{"formula": "the reaction Mo(OH)Cl4* + H* → MoCl4* + H2O* on Mo(111)", "xc": "r²SCAN+rVV10//rev-vdW-DF2", "remark": "this method puts whole depositions too far uphill", "reaction energy (each species adsorbed separately) [eV]": 1.43}
{"formula": "the reaction Ru(C2H5)Cp(CO)2* → RuCp(CO)2* + C2H5* on Ru(10-11)", "xc": "rev-vdW-DF2", "remark": "this method puts whole depositions too far uphill", "reaction energy (each species adsorbed separately) [eV]": -1.48}